{"compound": "potassium sodium gallium phosphide K2NaGaP2", "space_group": "Ibam, #72", "method": "r2SCAN+rVV10", "per-atom electron population of the occupied K(3p) states": 6.0, "centre of gravity of the occupied K 3p states with respect to the top of the valence band [eV]": -14.46, "per-atom electron population of the occupied Ga(4s) states": 1.0, "centre of gravity of the occupied Ga 4s states with respect to the top of the valence band [eV]": -6.46, "per-atom electron population of the occupied Ga(4p) states": 2.0, "per-atom electron population of the occupied P(3p) states": 4.3}
{"compound": "Mn2PdAu3 intermetallic", "space_group": "Cmmm, #65", "method": "r2SCAN", "magnitude of the spin contribution to the manganese magnetic moment in the presence of SOC [μB]": 4.27}